According to PBEsol, Cr$_2$CN [R$\bar{3}$m, rhombohedral] (FM) has a lattice constant a of 2.862 Å, a unit-cell edge length c of 14.10 Å, a ρ of 6.476 g/cc and an avg. NN distance r$_{NN}$ of 2.016 Å.